DFT results

compound & space group & case & functional & remark & result \\
\hline
YGaAl6N8 & No. 111 & Ba incorporated on the Y sublattice (Ba_Y), site fraction 1/4 & r2SCAN & - & net spin magnetic moment per cell 1 μB; largest atomic spin magnetic moment 0.157 μB \\
cadmium telluride & - & Nb incorporated on the Cd sublattice (Nb_Cd), Nb doping level: 12.5% & LDA & - & net spin magnetic moment per cell 2.926 μB; largest atomic spin magnetic moment 1.604 μB \\
HfS3 & P21/m & Lu substituting for Hf, 1 in 8 & DD-RSH-CAM & doubtful & net spin magnetic moment per cell 0.500 μB; largest atomic spin magnetic moment 0.031 μB \\
Mg3Gd & No. 225 & neutral Mg vacancy (V_Mg) (next to 4 Gd and 4 Mg), supercell size: 32 atoms & MS0 & not the ground state; doubtful & net spin magnetic moment per cell 60.81 μB \\
ScGa2AlN4 & No. 115 & neutral Sc vacancy (V_Sc), supercell size: 32 atoms & AM05 & doubtful: the moment doesn't fit the electron count, so bands are partly filled on this k-mesh & net spin magnetic moment per cell 0.878 μB; largest atomic spin magnetic moment 0.187 μB \\
InAl3P2As2 & No. 6 & neutral P self-interstitial (P_i), supercell size: 32 atoms & MS0 & doubtful & net spin magnetic moment per cell 0.333 μB; largest atomic spin magnetic moment 0.062 μB \\
Ba6S5Te & No. 12 & neutral H interstitial (H_i), supercell size: 36 atoms & LDA & - & net spin magnetic moment per cell 1 μB; largest atomic spin magnetic moment 0.130 μB \\
hexagonal YGaO3 & No. 185 & Ti incorporated on the Y sublattice (Ti_Y) (site 1 of 2), site fraction 1/6 & r2SCAN & doubtful: the run may have ended in a false, metastable or unconverged electronic or spin state & net spin magnetic moment per cell 0.938 μB; largest atomic spin magnetic moment 0.757 μB \\
stannite Cu2CdGeTe4 & - & Re incorporated on the Cd sublattice (Re_Cd), site fraction 1/4 & AM05 & doubtful & net spin magnetic moment per cell 0.448 μB; largest atomic spin magnetic moment 0.228 μB \\
vanadium pentoxide & No. 9 & neutral O vacancy (Vac_O) (site 3 of 5), supercell size: 28 atoms & r2SCAN+rVV10 & - & net spin magnetic moment per cell 2 μB; largest atomic spin magnetic moment 0.620 μB \\
CdI2-type silicon disulfide & No. 164 & Nb incorporated on the Si sublattice (Nb_Si), Nb doping level: 6.25% & DD-r2SCANH & - & net spin magnetic moment per cell 1 μB; largest atomic spin magnetic moment 0.592 μB \\
Cd2ZnSSe2 & No. 6 & neutral Cd vacancy (V_Cd) (site 1 of 4), supercell size: 48 atoms & optB88-vdW & doubtful & net spin magnetic moment per cell 0.482 μB; largest atomic spin magnetic moment 0.054 μB \\
zinc sulfide & No. 156 & Ir incorporated on the Zn sublattice (Ir_Zn) (site 5 of 8), site fraction 1/24 & PBEsol & - & net spin magnetic moment per cell 2.993 μB \\
copper aluminum diselenide & No. 84 & Zn incorporated on the Cu sublattice (Zn_Cu), site fraction 1/8 & r2SCAN+D3(BJ)-ATM & - & net spin magnetic moment per cell 1 μB; largest atomic spin magnetic moment 0.291 μB \\
Rb3FeO3 & No. 12 & F incorporated on the O sublattice (F_O) (5-fold site), site fraction 1/12 & mBEEF & - & net spin magnetic moment per cell 1 μB; largest atomic spin magnetic moment 3.897 μB \\
monoclinic magnesium tungstate & - & Co incorporated on the W sublattice (Co_W), Co doping level: 25% & PBEsol+U & - & net spin magnetic moment per cell 3 μB; largest atomic spin magnetic moment 1.322 μB \\
In7AlAs8 & R3m & neutral As vacancy (site 8 of 8), 48-atom cell & r2SCAN & doubtful: the moment doesn't fit the electron count, so bands are partly filled on this k-mesh & net spin magnetic moment per cell 0.875 μB; largest atomic spin magnetic moment 0.123 μB \\
CrPO5 & No. 9 & neutral P vacancy (V_P), supercell size: 28 atoms & mBEEF & - & net spin magnetic moment per cell 1 μB; largest atomic spin magnetic moment 0.430 μB \\
tantalum pentoxide & No. 59 & Al incorporated on the Ta sublattice (Al_Ta), Al doping level: 12.5% & PBEsol & doubtful: the moment doesn't fit the electron count, so bands are partly filled on this k-mesh & net spin magnetic moment per cell 1.628 μB; largest atomic spin magnetic moment 0.810 μB \\
wolframite-type nickel tungstate & - & Pt incorporated on the Ni sublattice (Pt_Ni), site fraction 1/4 & PBEsol & doubtful: the moment doesn't fit the electron count, so bands are partly filled on this k-mesh & net spin magnetic moment per cell 4.32 μB; largest atomic spin magnetic moment 1.367 μB \\
LiZnCl3 & No. 12 & neutral Cl self-interstitial (Cl_i), supercell size: 30 atoms & r2SCAN+D3(BJ) & - & net spin magnetic moment per cell 1 μB; largest atomic spin magnetic moment 0.473 μB \\
In8PAs3Sb4 & No. 160 & neutral P self-interstitial (P_i), supercell size: 48 atoms & HSE06 & - & net spin magnetic moment per cell 1 μB; largest atomic spin magnetic moment 0.312 μB \\
copper metasilicate & No. 51 & Nb incorporated on the Si sublattice (Nb_Si), Nb doping level: 12.5% & PBEsol & not the ground state & net spin magnetic moment per cell 7 μB; largest atomic spin magnetic moment 0.655 μB \\
Rb2KTeH & No. 123 & neutral H vacancy (V_H), supercell size: 40 atoms & r2SCAN & - & net spin magnetic moment per cell 1 μB; largest atomic spin magnetic moment 0.023 μB \\